DFT results

crystal	space group	system	theory	remark	result
ScNbSi	P4/nmm	-	PET-MAD-S 1.6 (machine-learned potential)	-	volume 18.5 Å³ per atom
Sc3Cu4Si2(10-10) surface	P-62m	11.0 Å film	vdW-DF2	-	density of states within about 0.2 eV of the Fermi level 0.600 states/eV per atom
V6RhGa	Pm-3	-	r2SCAN+rVV10	-	density of states within about 0.4 eV of the Fermi level 1.006 states/eV per atom
Ba2Sr2Sb2O	I4/mmm	Bi-on-Sb substitution (Bi_Sb), 1 in 10	r²SCAN	-	lattice constant a 5.093 Å; lattice constant c 18.03 Å; mean distance from the doped site to its 9 nearest neighbours 3.600 Å; change in volume per atom 0.298 %
Hf4Ta4Mn3Ru5	P-43m	-	HSE	doubtful: it includes the strain energy of another functional's geometry	energy of mixing from HfTaMn2 and HfTaRu2 in the Fm-3m structure -105.3 meV/atom
CaMgIn	P31m	neutral Mg-on-In antisite (next to 3 Ca and 6 Mg), 27-atom cell	r²SCAN	-	mean outward shift of the defect site's first shell of neighbours 0.056 Å; largest shift of a host atom 0.070 Å
La2Rh2In	P4/mbm	Y-on-La substitution (Y_La), 1 in 12	MACE-MPA-0 (machine-learned potential)	-	substitution energy 0.02 eV
Sr2CaAl9	R-3m	Y substituting for Sr, 1 in 8	rev-vdW-DF2	doubtful: it includes the strain energy of another functional's geometry	substitution energy -0.51 eV
La6Al2O	Fm-3m	neutral La vacancy (V_La), 36-atom cell	GGA-PBEsol	-	density of states within about 0.4 eV of the Fermi level 1.084 states/eV per atom
Na2AgAuTe2(11-20) surface	P-6m2	7.0 Å film	HSE	-	ionization energy 5.53 eV
ordered K2Na0.25Li0.75P	Imm2	-	HSE	-	calculated band gap 1.22 eV
Fe8Al2Si(100) surface	C2/m	5.0 Å film	PET-OMat-S (machine-learned potential)	-	surface energy 2.31 J/m²
ZrTiCo2Ge2	Cm	-	r2SCAN-L	-	density of states within about 0.4 eV of the Fermi level 0.778 states/eV per atom
BaPo	Fm-3m	(110) surface, 12.5 Å film	HSE	-	calculated band gap 1.73 eV
Zr3TaTe8	R-3m	2D form, 1 layer	r2SCAN+SOC	doubtful	density of states within about 0.2 eV of the Fermi level 0.374 states/eV per atom
Ru2CuAl6	C2/m	-	r²SCAN	-	shortest distance between two atoms 2.552 Å
Li3RhH4	Cmcm	Ir-on-Rh substitution (Ir_Rh), 1 in 8	HSE	-	calculated widest gap near the Fermi level 0.937 eV; calculated gap between filled and empty levels 0.937 eV
LaPd4Se2	P4_2/mnm	Ba-on-La substitution (Ba_La), 1 in 4	optB86b-vdW	-	density of states within about 0.4 eV of the Fermi level 0.527 states/eV per atom
CaMgRu2O6	P312	-	N12	not the ground state	volume 11.9 Å³ per atom
NbW4S8Se2	Cm	2D form, 2 layers	r2SCAN+rVV10	-	mean distance to the nearest neighbour 2.424 Å; height between the outermost atoms 9.679 Å; mean spacing of the layers 6.211 Å
Cu3PSe4	P-43m	neutral Se-on-P antisite, 32-atom cell	OFR2	-	density of states within about 0.4 eV of the Fermi level 0.418 states/eV per atom
CoCu2Al4	Cm	(010) surface, 4.1 Å film	GGA-PBEsol	-	work function 4.35 eV
TiNiCu2	P21/m	(010) surface, 5.6 Å film	HSE	doubtful: it includes the strain energy of another functional's geometry	surface energy 1.90 J/m²
FrGaS2	C2/c	-	HSE	-	volume 33.3 Å³ per atom